{"formula": "3C-SiC", "sg": "F-43m", "case": "H on C's site, charge +1, H relaxed off the site, like an interstitial beside a vacancy, no free-carrier scattering, 1e20 defects/cm³", "xc": "HSE06 (partly with r2SCAN force constants) + T-matrix and Boltzmann transport", "remark": "the same calculation in r2SCAN missed its lab check on dopants that give free carriers; the defect's scattering is probably a little low; may not be converged in the phonon mesh; from a small supercell, whose images affect the defect strongly", "lattice thermal conductivity at 300 K (free paths limited by boundaries to 20 nm) [W/(m K)]": 28.9, "lattice thermal conductivity at 300 K (free paths limited by boundaries to 100 nm) [W/(m K)]": 57.9, "lattice thermal conductivity at 300 K (free paths limited by boundaries to 1000 nm) [W/(m K)]": 87.1}
{"formula": "ZnInGaO4", "sg": "No. 160", "case": "V_O, direction-averaged, neutral defects on Ga1In3-coordinated oxygen sites of the ordered structure", "xc": "PBEsol (partly with r2SCAN force constants) + T-matrix and Boltzmann transport", "remark": "the same calculation in r2SCAN missed its lab check; the real, disordered material conducts heat much less well; a lower structure may have been missed; this charge state may not be the stable one", "lattice thermal conductivity at 300 K (1e17 defects/cm³) [W/(m K)]": 23.2, "lattice thermal conductivity at 300 K (1e18 defects/cm³) [W/(m K)]": 22.9, "lattice thermal conductivity at 300 K (1e19 defects/cm³) [W/(m K)]": 21.3, "lattice thermal conductivity at 300 K (1e20 defects/cm³) [W/(m K)]": 16.1, "lattice thermal conductivity at 300 K (1e21 defects/cm³) [W/(m K)]": 8.55}
{"formula": "wurtzite AlN", "case": "H_{N} defect, 1×10²⁰ cm⁻³ neutral defects, hydrogen relaxed off-site into a vacancy–interstitial-like configuration", "xc": "HSE06 (partly with r2SCAN force constants) + T-matrix and Boltzmann transport", "remark": "the same calculation in r2SCAN missed its lab check", "lattice thermal conductivity at 300 K (perpendicular to c) [W/(m K)]": 132, "lattice thermal conductivity at 300 K (along c) [W/(m K)]": 133}
{"formula": "rutile SnO2", "sg": "P42/mnm", "case": "Fe on Sn's site, charge +1, 3 unpaired electrons, no free-carrier scattering, 1e20 defects/cm³, averaged over directions", "xc": "HSE06 (partly with r2SCAN force constants) + T-matrix and Boltzmann transport", "remark": "the same calculation in r2SCAN missed its lab check on dopants that give free carriers; leaves out scattering by the defect's spin or reorientation; the change in the bonds probably reaches beyond the atoms calculated", "lattice thermal conductivity at 300 K (with only the defect's mass change) [W/(m K)]": 43.4}